Computed values

A 2D form of Mo2 S3 Te3 W1 was studied in Stillinger-Weber (force field) (remark: doubtful: the cell and its end members may not have kept one structure), where its E_mix (reference: MoSTe and WSTe sheets of the same type) equals -0.006 meV/atom.

A 2D form of Mo1 S3 Te3 W2 was studied in PET-OMAD-S (machine-learned potential) (remark: doubtful: the cell and its end members may not have kept one structure), where its E_mix (reference: MoSTe and WSTe sheets of the same type) equals -2.145 meV/atom.